First-principles data

[DFT (r2SCAN)] AgGaSi2As2P2 (P-4), (110) surface: E_surf = 0.88 J/m^2
[r2SCAN+U] orthorhombic SrFe₂O₄ (Pnma, no. 62): modulus of elasticity in shear = 89 GPa, elastic modulus = 227 GPa
[DFT (r2SCAN)] tetragonal SbBO₄ (I4₁/amd, no. 141), temperature: 300: LTC in the direction of easiest heat flow at 300 K from the phonon Boltzmann equation at the r2SCAN level = 28.43 W/m·K, isotropic average of the lattice thermal conductivity tensor at 300 K without isotopic disorder (phonon Boltzmann equation, r2SCAN meta-GGA) = 24.49 W/m·K, Γ_4ph/Γ_total of heat-carrying phonons at 300 K (r2SCAN, BTE) = 2.5 %, phonon mean free path at 50% cumulative lattice thermal conductivity at 300 K (BTE, r2SCAN) = 75.8 nm, lattice thermal conductivity κa at 300 K from r2SCAN BTE calculations = 22.23 W/m·K, component of the lattice thermal conductivity tensor along b at 300 K (DFT-r2SCAN, BTE) = 22.23 W/m·K
[DFT (r2SCAN)] cubic double perovskite Sr₂AlNbO₆, (110) slab: E_surf = 1.47 J/m^2